First-principles data

compound & symmetry & case & functional & remark & result \\
\hline
AuIn₂Sn₂ & Aea2, orthorhombic & Zn_Au, 25% Zn doping & revTPSS & - & density of states within about 0.4 eV of the Fermi level 0.421 states/eV per atom \\
rock-salt YSe & Fm-3m & - & r2SCAN & - & density of states within about 0.4 eV of the Fermi level 0.499 states/eV per atom \\
Sc₂AuGaTe₅ & P3m1, trigonal & - & rev-vdW-DF2 & - & density of states within about 0.4 eV of the Fermi level 0.420 states/eV per atom \\
Na₂Zn₂AsSb & P4mm, tetragonal & Li_Zn, 25% Li doping & PBEsol & - & density of states within about 0.4 eV of the Fermi level 0.155 states/eV per atom \\
Ga₅N₂Sb₃ & C2, monoclinic & - & PBEsol & - & density of states within about 0.4 eV of the Fermi level 0.052 states/eV per atom \\
Mg₂MoN₂Cl & P6̄m2, hexagonal & W_Mo, 1/4 substitution & SCAN & doubtful & density of states within about 0.4 eV of the Fermi level 0.380 states/eV per atom \\
Sn₂CGe & R3m, rhombohedral & In_Sn (3-fold site), 1/14 substitution & rev-vdW-DF2 & - & density of states within about 0.4 eV of the Fermi level 0.179 states/eV per atom \\
AgTa2Sb3 & P-4m2 & neutral Ag vacancy, 24-atom cell & rVV10 & - & density of states within about 0.4 eV of the Fermi level 0.556 states/eV per atom \\
hcp Al & - & V_Al⁰, 72-atom host supercell & PBEsol & doubtful & density of states within about 0.4 eV of the Fermi level 0.475 states/eV per atom \\
Hf₂Ta₃NbN₆ & P6̄m2, hexagonal & Sb_Nb, 1/4 substitution & PBEsol & - & density of states within about 0.4 eV of the Fermi level 0.297 states/eV per atom \\
Fe2Ni3 & Immm & - & WC & - & density of states within about 0.4 eV of the Fermi level 0.944 states/eV per atom; spin polarisation near the Fermi level -49.15 %; largest spin moment on one atom 2.687 μB \\
ordered NbAs₀.₂₅P₀.₇₅ & C2, monoclinic & V_As⁰, 32-atom host supercell & r2SCAN+D3(BJ) & - & density of states within about 0.4 eV of the Fermi level 0.352 states/eV per atom \\
NbWS₄ & P6̄m2, hexagonal & V_S⁰ (next to 3 Nb), 24-atom host supercell & vdW-DF-cx & - & density of states within about 0.4 eV of the Fermi level 0.289 states/eV per atom \\
Ta2Si & I4/mcm & neutral Ta vacancy, 24-atom cell & PBEsol & - & density of states within about 0.4 eV of the Fermi level 0.581 states/eV per atom \\
ZrNbF₆ & Fm3̄m, cubic & Ta_Zr, 1/4 substitution & PBE & doubtful & density of states within about 0.4 eV of the Fermi level 0.823 states/eV per atom \\
Ge₂Si₂C & R3m, rhombohedral & Ga_Si (site 1 of 4), 25% Ga doping & r2SCAN & - & density of states within about 0.4 eV of the Fermi level 0.175 states/eV per atom \\